Simulation summary

## K2Sn(NH2)6 [R-3]
DFT (r2SCAN) results
remark: without LO-TO splitting
top optical phonon: 3506 cm-1